MgAl10O16 (R3m), neutral Mg-on-Al antisite (site 3 of 6), 27-atom cell, from the pure elements | LAK | formation energy 2.91 eV